Simulation summary

crystal, symmetry, system, theory, result
tetragonal Li2HfWO6, "P4/m, tetragonal", -, PET-MAD-S 1.6 (machine-learned potential), volume 11.5 Å^3/atom
anti-Ruddlesden-Popper Sr4P2O, I4/mmm, -, LDA, conduction-band effective mass 0.28 m0
orthorhombic Ga5AlP3As3, "Pmm2, orthorhombic", -, PET-OMat-S (machine-learned potential), volume 22.2 Å^3/atom
Hf2VSe6, -, "sheet, +2.4% biaxial strain in its plane", WC, theoretical E_gap 0.00 eV
hexagonal TiPBr, "P-6m2, hexagonal", -0.75% biaxial strain in the (0001) plane, rVV10, strain energy per atom 1.147 meV atom⁻¹; half-trace of the in-plane stress tensor (compression negative) -1.082 GPa
As4S3Te3, Immm, on the lattice of Sb4S3Te3, LDA, theoretical E_gap 0.00 eV
trigonal CdGeNSb, "P3m1, trigonal", -, PBE, crystallographic density D_x 5.812 g/cm^3; mean nearest-neighbour (NN) spacing 2.178 Å; length of lattice vector a 3.969 Å; c-axis lattice parameter 6.720 Å; average first-shell bond length around the Ge site 1.850 Å
tetragonal ordered CdS0.5Se0.5, "P4/mmm, tetragonal", -, PBEsol, ΔH_f -0.49 eV atom⁻¹